According to RPBE//rev-vdW-DF2, atomic H adsorbed on Al/Ni-terminated NiAl(110) precovered with 7.5 CH3 per nm² (0.94 nm² cell) (remark: the same calculation in rev-vdW-DF2 missed its lab check on clean surfaces; the layer rearranges into a lower form than its reference) has an energy of formation from H2(g) of -0.20 eV and an adsorption energy difference from the bare surface (positive if weaker) of -0.02 eV.

According to HSE06 (partly with r2SCAN force constants) + T-matrix, substitutional H on the O site in corundum (aluminum(III) oxide) (q = -1, H displaced from the lattice site on relaxation, similar to a vacancy–interstitial complex) (remark: not checked against measurements; the defect's scattering is probably a little low; a charged defect's resonance can depend on the cell's size) has a lowest frequency of resonant phonon scattering, identified from phase shifts, sharp or broad of 3.8 THz.

At the HSE06 at r2SCAN's lattice level, a B–vacancy defect pair (B_Ge–V_Si) in zinc-blende SiGe (an ordered alloy, charge -1, C3v symmetry, local vibrational mode: the highest of 3, 2-fold degenerate) (remark: the ground state's spin is unsure; another spin is lower in r2SCAN) shows an ω_harm (64-site cell, 1 k-point) of 696 1/cm.

According to RPBE at r2SCAN's lattice, a H–N defect pair (H_i–N_i) in wurtzite aluminium nitride (charge +1, C1 symmetry, local vibrational mode: the 2nd highest of 4, a bend or wag of H across its bond to N) has a vibrational frequency in the harmonic approximation of 1500 1/cm.

According to DD-PBE0 on HSE06 geometries, As on N's site next to Mn on Ga's site in wurtzite GaN (space group P63mc) (charge +1, spin 3/2, about Cs symmetry, nucleus: Ga with 4 N at 1.94 to 1.99 Å, 3.19 Å from the atom with the most spin, mean of 2 alike) (remark: the isotropic part lacks core polarization) has an A_iso(⁶⁹Ga) of 13.0 MHz and a dipolar hyperfine coupling T(⁶⁹Ga) (A∥ = A_iso + 2T) of 0.67 MHz.

At the PBEsol on r2SCAN geometries level, Y_Zr in a-Zr41Si11N48 (average over sites) (remark: not checked against measurements; a learned potential made the glass) shows a ΔE_sub, reference: bulk Y, bulk Zr of 0.28 eV.

According to r2SCAN+rVV10, one Kr atom in La2Si2O7 in the amorphous state (at one cell's bottleneck, in a ring of 5 La, 1 Si and 6 O atoms, centred 1.79 Å from the nearest atom of the undisturbed glass, closest contact Kr to O 2.61 Å, at the transition state) (remark: a learned potential made the glass; bonds of the glass change; the energy may include a settling of the glass; a lower path may be missing) has a maximum guest harmonic frequency in the frozen-host approximation of 200 1/cm and a harmonic vibrational frequency of the guest's 2nd highest mode with the glass atoms frozen of 150 1/cm.

According to DFT (PBEsol), a 2-atom Ag cluster on bare Si(100), with buckled dimers (p(2×2)) (lowest form found, unreacted with the surface) (remark: the same calculation in r2SCAN+rVV10 missed its lab check; may include a change of the surface itself) has an energy released per atom when isolated adatoms aggregate into the cluster (positive if exothermic) of 0.03 eV and a single-atom removal energy, referenced to an isolated adatom on the surface of 0.06 eV.

According to ωB97X-D3(BJ), gaseous Mg(OH)(hfac)⁻ (doublet, anion of: (hexafluoroacetylacetonato)(hydroxo)magnesium) has a ZPE of 2.116 eV.

At the DFT (PBEsol) level, Cl at the Σ5 (210)[001] symmetric tilt grain boundary in fcc Au (one solute atom per 0.76 nm²) (remark: only its sign in r2SCAN was checked against measurements) shows a Δ(2γ_int) per solute atom in the Rice-Wang model, solute at its most stable site on either fracture surface (negative = embrittling) of -1.88 eV.

At the RPBE level, oxygen vacancy near the a-Al2O3/a-SiO2 interface (6.1 Å into the amorphous SiO2 from interface 1, total charge 0, reaction: among the atoms of Si-Si + H2O, a step that breaks O-H and forms Si-H) (remark: one path at one site in one model; may include a change elsewhere in the stack; not checked against measurements) shows an EFS − E(site⁰) − E(H2O, gas) of -2.96 eV.

According to ωB97M-V/SMD//B3LYP-D4, Si-Si bond cleavage in Si(SiH3)F2-SiH3 (a cluster model of silicon) by F⁻ in aqueous solution (microsolvated by 6 extra waters, 1 mol/L etchant, associative route, not the most favorable path found) (remark: this method missed its lab check) has an overall free-energy barrier ΔG‡ (25 °C, largest climb from the reactants or any earlier minimum) of 62.4 kJ mol⁻¹.